Simulation summary

Crystal & Symmetry & System & Functional & Remark & Result \\
\hline
bilayer of α-In2Se3-type In2Te3 (fourfold side down) midway between AbBcA BcCaB and AbBcA CaAbC stacking & - & sites lettered from the bottom, anions in capitals & HSE06-D3(BJ) on r²SCAN+rVV10 geometries & not checked against measurements; a layer's own planes slip at some shifts, so it may keep its form only by symmetry & electrostatic potential step (vacuum above minus below) -1977.6 mV \\
amorphous In-Ga-O with In:Ga = 1:2 & - & O atom (of a hydroxyl; neighbours Ga at 1.87 Å (which has 4 O), Ga at 2.00 Å (5 O); H at 0.982 Å; 0.98 Å from the defect) at interstitial H (charge -1; as a hydroxyl; nearest metals Ga at 2.3 Å, Ga at 2.4 Å, Ga at 2.6 Å, Ga at 3.0 Å and In at 3.3 Å) & r2SCAN meta-GGA & not checked against measurements; a learned potential made the glass; metals trap two of the electrons, and in HSE06 such forms are almost never as stable as charge +1; without the cell's charged background, about 0.2 eV higher per unit of positive charge; with the core hole its sign may differ & initial-state O 1s binding-energy shift (relative to its element's mean in the defect-free film) 0.67 eV; initial-state O 1s binding-energy shift (relative to the same atom without the defect) 0.82 eV \\
cubic boron monoarsenide & - & Mg interstitial, charge +2 & PBEsol (partly with r²SCAN force constants) + T-matrix & not checked against measurements; from a small supercell, whose images affect the defect strongly & lowest resonant phonon-scattering frequency (sharp or broad, from the scattering phase shifts) 7.6 THz \\
carbon & Fd-3m & pair made of a substitutional Be atom and a substitutional Mg atom, in its lowest form at each charge & HSE06 hybrid DFT & - & transition level above valence band (0/-1) 2.31 eV; pressure coefficient of the transition level's height above the valence band (0/-1) 2 meV/GPa; pressure coefficient of the transition level's depth below the conduction band (0/-1) 4 meV/GPa \\